{"compound": "hydroxylated α-cristobalite SiO2(101) (single silanols, 4.9 OH/nm²)", "system": "C atom (in C6H18N3Si; bonded to 3 H and N; one of 6 alike) of the adsorbed product of the step O-H* + SiH(NMe2)3 → O-Si(NMe2)3* + H2, coverage 0.61 × 10¹⁴ cm⁻²", "method": "PBEsol ΔSCF on r2SCAN+rVV10 geometries", "remark": "its lab check passed, but had no case like this; the product may have lower forms", "C 1s core ionization energy (relative to the vacuum level of the surface with no adsorbate, calibrated using one experimental peak) [eV]": 291.12}